Simulation summary

Compound & Symmetry & Case & Method & Remark & Result \\
\hline
4H-silicon carbide & - & C_Si-H_i, at the h site of Si, total magnetic moment 0 μ_B for q = +1 and 1 μ_B for q = 0, metastable configuration for q = +1 & DFT (r2SCAN) & such values missed their lab check & reorganization energy in charge state +1, from the optimized geometry of charge state 0 0.32 eV; Huang–Rhys factor S for relaxation in charge state +1 from the geometry of charge state 0 3.7; effective phonon energy at charge +1, +1/0 configuration coordinate 78 meV; reorganization energy in charge state 0, from the optimized geometry of charge state +1 0.31 eV; Huang–Rhys factor S for relaxation in charge state 0 from the geometry of charge state +1 3.7; effective phonon energy at charge 0, +1/0 configuration coordinate 76 meV \\
InGaZnO4 (IGZO) & P2/m & N_i defect, no cation disorder, net spin moment 1 μB in charge state +2 and 2 μB in charge state +1, charge state +2 being a metastable configuration & DD-r2SCAN & one charge is never the lowest (negative U); from an extrapolated curve; such values missed their lab check & reorganization energy in charge state +2, from the optimized geometry of charge state +1 1.61 eV; Huang–Rhys factor S for relaxation in charge state +2 from the geometry of charge state +1 53 \\
α-quartz silicon dioxide & - & As_O defect, overall spin moment 1 μB when the defect charge is +2, 0 μB when it is +1, metastable arrangement when it is +2 & DD-r2SCAN & the spin is unsure; a lower electronic state was found; a lower state was found; such values missed their lab check & reorganization energy in charge state +2, from the optimized geometry of charge state +1 1.68 eV; reorganization energy in charge state +1, from the optimized geometry of charge state +2 1.83 eV \\
C (carbon) & Fd-3m & V_C defect, net spin moment: 3 μB for charge -1, 2 μB for charge -2 & HISS & such values missed their lab check & reorganization energy in charge state -1, from the optimized geometry of charge state -2 0.10 eV; Huang–Rhys factor S for relaxation in charge state -1 from the geometry of charge state -2 1.3; effective phonon energy at charge -1, -1/-2 configuration coordinate 81 meV; reorganization energy in charge state -2, from the optimized geometry of charge state -1 0.10 eV; Huang–Rhys factor S for relaxation in charge state -2 from the geometry of charge state -1 1.3; effective phonon energy at charge -2, -1/-2 configuration coordinate 82 meV \\